DFT results

Compound  Symmetry  System  Theory  Remark  Result  measured
OsPBi  Pmn2₁  -  GGA-PBE  -  volume 19.6 Å3/atom  -
SnZnS2  Pm  -  rev-vdW-DF2  -  d_max from S to its first coordination shell 2.296 Å  -
Ni₂FeCrP₂  P6̄2m  under biaxial strain of -3% in the (0001) plane  GGA-PBE  -  magnetization M 0.40 μB/atom  -
LiNO3  R-3c  +2.25% uniaxial strain along [11-20]  GGA-PBEsol  -  unit-cell edge length a 4.694 Å; c 14.84 Å; D_calc 2.393 g/cm^3; average nearest-neighbor distance 1.432 Å; distance from oxygen to the closest atom in its first coordination shell 1.261 Å; d_max from O to its first coordination shell 1.261 Å  unstrained LiNO3 (G0_1 type, R-3c): a = 4.68, c = 15.23 Å; unstrained LiNO3 (hexagonal, R-3c): density 2.38 g/cm³
Tl₂Ru  I4₁/amd  -  PET-OMat-S (machine-learned potential)  without LO-TO splitting  ω_max(Γ) 192 cm-1  -
lead selenite  -  two-dimensional crystal, biaxial strain ε∥ = -1.5%  GGA-PBE  -  E_vac − E_VBM 5.60 eV  -
In₅BN₆  P31m  -  GGA-PBEsol  -  frequency of the lowest Γ-point optical mode (negative values denote imaginary frequencies) 96.91 cm-1  -
ordered Ta₀.₅Nb₀.₅Ru  Pmmm  -  MACE-MPA-0 (machine-learned potential)  -  volume 16.0 Å3/atom  -
RbTlH₂  P4/mmm  -  r²SCAN  -  electron effective mass 0.23 m0  -
AlCuCo  F4̄3m  under biaxial strain of +1.5% in the (111) plane  MACE-MPA-0 (machine-learned potential)  -  volume 14.3 Å3/atom  -
Co₇Ho₂B₃  P6/mmm  -  GGA-PBE  -  E_f -0.41 eV/atom  -
4H-silicon carbide  P6₃mc  -  non-SCC DFTB (tight binding)  -  structural energy difference relative to the R3m form 2.34 meV/atom  -